DFT results

crystal & space group & case & functional & remark & result \\
\hline
ScBiSe3 & R3m & Ti substituting for Sc, 25% Ti & PBEsol+DMFT & - & largest lasting moment of a d shell in the paramagnet 0.973 μB; largest instantaneous moment of a d shell 1.540 μB \\
Cs3H2F & P-3m1 & neutral Li_{i} center, 24-atom simulation cell & RS-DDH & doubtful & net spin moment of the cell 0.000 μB; largest spin moment on one atom 0.000 μB \\
Hf3ZrC2N2 & R3m & (11-20)-oriented surface, thickness t = 4.8 Å & vdW-DF-cx & doubtful: it includes the strain energy of another functional's geometry & surface energy 3.80 J/m2 \\
CaRh2 & Fd-3m & - & optB88-vdW & - & density of states within about 0.4 eV of the Fermi level 1.101 states/eV per atom \\
Zr2AuAg & I4/mmm & (100)-oriented surface, thickness t = 10.6 Å & r2SCAN & - & calculated band gap 0.00 eV \\
Ba2AlNbO6 & P4/mmm & - & HSE06 & - & calculated widest gap near the Fermi level 1.610 eV; calculated gap between filled and empty levels 1.610 eV \\
Ta3Mo4Cr & P4/mmm & - & r2SCAN & - & volume 15.9 Å³/atom \\
Nb3ReSe8 & - & W_{Nb} center (site 3 of 3) in a sheet, substituted fraction x = 1/9 & PBEsol & - & work function 5.30 eV \\
Sr2InNbO6 & P21/c & (010) surface, 11.5 Å film & HISS & - & calculated band gap 4.94 eV \\
Cd2HgZnS4 & Pm & Cu_{Hg} center, substituted fraction x = 1/4 & r2SCAN+D3(BJ)-ATM & - & net spin moment of the cell 0.969 μB; largest spin moment on one atom 0.374 μB \\
TaNi5 & F-43m & neutral Ni-on-Ta antisite, 24-atom cell & PBEsol & - & density of states within about 0.4 eV of the Fermi level 1.263 states/eV per atom; spin polarisation near the Fermi level -2.66 % \\
LaNbSi3 & P63/mmc & - & HSE06 & - & density of states within about 0.4 eV of the Fermi level 0.341 states/eV per atom \\
MgPb2S2Se & P3m1 & (11-20)-oriented surface, thickness t = 10.1 Å & HSE06 & - & electron affinity 3.47 eV \\
NbCo2 & Fd-3m & Na_{Nb} center, substituted fraction x = 1/8 & HSE06 & doubtful: it includes the strain energy of another functional's geometry & substitution energy -7.29 eV \\
M'-LuTaO4 & P2/c & - & SCAN & doubtful: it includes the strain energy of another functional's geometry & formation energy -3.55 eV/atom \\
reidite (ZrSiO4) & - & In_{Si} center, substituted fraction x = 1/10 & optB88-vdW & doubtful: it includes the strain energy of another functional's geometry & substitution energy 6.22 eV \\